Computed values

SCAN run on rutile WO2 in P42/mnm finished: density of states within about 0.2 eV of the Fermi level = 0.268 states/eV per atom
DFT (PBEsol) run on YInN2 in #123, uniaxial strain ∥ [110]: -2% (remark: doubtful) finished: density of states within about 0.2 eV of the Fermi level = 0.032 states/eV per atom
DFT (LDA) run on NbMoN2I2 in #187 finished: density of states within about 0.2 eV of the Fermi level = 0.702 states/eV per atom
DFT (PBE) run on KMo2AgC2 in P-6m2, +0.75% uniaxial strain along [0001] finished: density of states within about 0.2 eV of the Fermi level = 0.648 states/eV per atom, energy relative to the unstrained cell = 0.363 meV/atom, uniaxial stress, positive in tension = 1.220 GPa
DFT (PBEsol) run on Ni8CN in #123 finished: density of states within about 0.2 eV of the Fermi level = 1.507 states/eV per atom, spin polarisation near the Fermi level = -34.83 %, largest spin moment on one atom = 0.635 μB
DFT (PBEsol) run on FeCo2Ni in #187 finished: density of states within about 0.2 eV of the Fermi level = 1.166 states/eV per atom, mean Fermi velocity = 2.468 10⁵ m/s, spin polarisation near the Fermi level = -52.01 %, largest spin moment on one atom = 2.137 μB, Drude plasma energy (mean over directions) = 5.452 eV, Drude plasma energy (in the basal plane) = 5.658 eV
DFT (PBEsol) run on Cr2SeTe in #99 finished: density of states within about 0.2 eV of the Fermi level = 0.750 states/eV per atom, mean Fermi velocity = 2.304 10⁵ m/s, spin polarisation near the Fermi level = 63.02 %, largest spin moment on one atom = 0.380 μB
DFT (LDA) run on MgCu2-type CaAl2 finished: density of states within about 0.2 eV of the Fermi level = 0.467 states/eV per atom
DFT (PBEsol) run on double perovskite Sr2FeCoO6 in #225 finished: density of states within about 0.2 eV of the Fermi level = 0.409 states/eV per atom, spin polarisation near the Fermi level = -62.16 %, largest spin moment on one atom = 2.528 μB
AM05 run on iron(II) chloride (FeCl2), 2D sheet, with the lattice vectors of MgCl2 finished: density of states within about 0.2 eV of the Fermi level = 1.206 states/eV per atom, spin polarisation near the Fermi level = -100 %, largest spin moment on one atom = 3.590 μB
DFT (PBEsol) run on V2InC in P63/mmc, +3% biaxial strain in the (0001) plane finished: density of states within about 0.2 eV of the Fermi level = 0.783 states/eV per atom, energy relative to the unstrained cell = 20.56 meV/atom, mean in-plane stress, positive in tension = 6.870 GPa
DFT (PBE) run on rocksalt vanadium monocarbide in #225 finished: density of states within about 0.2 eV of the Fermi level = 0.571 states/eV per atom, mean Fermi velocity = 4.620 10⁵ m/s, shear modulus (Hill average) = 210.6 GPa, Young's modulus (Hill average) = 514.1 GPa, elastic constant C11 = 641.4 GPa, elastic constant C12 = 139.2 GPa [experiment: shear modulus = 157 GPa (298 K), Young's modulus = 434 GPa (ceramic, 298 K, self-bonded sintered compact)]
DFT (r2SCAN) run on TaTi4C5 in #139 finished: density of states within about 0.2 eV of the Fermi level = 0.203 states/eV per atom
DFT (PBE) run on RuIr in #123, [001]–[110] shear strain: +1.5% finished: density of states within about 0.2 eV of the Fermi level = 0.939 states/eV per atom, mean Fermi velocity = 6.660 10⁵ m/s, energy relative to the unstrained cell = 2.706 meV/atom, shear stress = 4.071 GPa
WC run on Cu2AuSn in #225 finished: density of states within about 0.2 eV of the Fermi level = 0.249 states/eV per atom, mean Fermi velocity = 11.42 10⁵ m/s
DFT (r2SCAN) run on TiTaGe2Si2 in #22, [010]–[001] shear strain: +4.5% finished: density of states within about 0.2 eV of the Fermi level = 0.272 states/eV per atom, energy relative to the unstrained cell = 8.965 meV/atom, shear stress = 4.222 GPa